We ran LDA on InGaN2 (space group P-4m2) (remark: doubtful: it includes the strain energy of another functional's geometry) and found that its energy of mixing ΔE_mix (reference states: GaN and InN, both in space group F4̄3m) is 35.80 meV/atom.